DFT results

formula, symmetry, functional, remark, energy of mixing from KTiF2Cl2 and KTiF2Br2 in the P4/mmm structure [meV/atom]
K2Ti2F4Br3Cl, I4mm, DFT (LDA), doubtful: it includes the strain energy of another functional's geometry, 2.418